DFT results

According to r²SCAN-L, a neutral cobalt-on-rhodium antisite defect (site 1 of 2) in Al6 Co1 Rh3 Ru2 (space group I4/mmm, No. 139) (24-atom host supercell, chemical potentials taken from the elemental phases) (remark: doubtful: it includes the strain energy of another functional's geometry) has an E_f of 1.06 eV.

According to v2-sregTM, O4 Ti1 Zr2 (space group Fmmm, No. 69) (remark: doubtful) has an optical extinction coefficient at a wavelength of 589 nm of 3.813.

According to DFT (PBEsol), gallium on the germanium site (site 2 of 3) in Ge4 Nb3 Ti3 (space group C2, No. 5) (on 1 of 12 sublattice sites) has a substitutional energy of 0.37 eV.

At the BEEF-vdW level, molybdenum on the tantalum site (site 1 of 2) in N8 Nb5 Ta3 (space group P-6m2, No. 187) (16.7% Mo doping) shows a D(E) averaged from about 0.4 eV below to about 0.4 eV above E_F of 0.235 states/eV per atom.

At the r2SCAN meta-GGA level, a neutral vacancy on the strontium sublattice (4-fold site) in Ag1 Pd2 Sr5 (space group Fmmm, No. 69) (32-atom supercell) shows a mean outward relaxation of the nearest neighbours around the defect of 0.204 Å and a largest displacement of a host atom of 0.240 Å.

According to r2SCAN meta-GGA, the (110) facet of Ag2 Al1 Pd2 (space group I4/mmm, No. 139) (thickness t = 4.1 Å) has a calculated energy gap of 0.00 eV.

According to r2SCAN meta-GGA, a neutral vacancy on the cadmium sublattice (site 1 of 5) in Cd5 Se3 Te4 Zn2 (space group R3m, No. 160) (42-atom host supercell, chemical potentials taken from the elemental phases) has an E_f of 3.68 eV.

At the optB88-vdW level, the (100) surface of Zr2InAl (space group I4/mmm) (8.6 Å film) shows a D(E) averaged from about 0.2 eV below to about 0.2 eV above E_F of 0.963 states/eV per atom.